First-principles data

We ran MACE-MPA-0 (machine-learned potential) on Pt$_4$Pd$_3$ (space group Immm) and found that its lowest optical phonon frequency at Γ (imaginary shown as negative) is 44.46 1/cm.
We ran optB88-vdW on Ag$_3$In (space group I4/mmm) and found that its calculated band gap E$_g$ is 0.00 eV.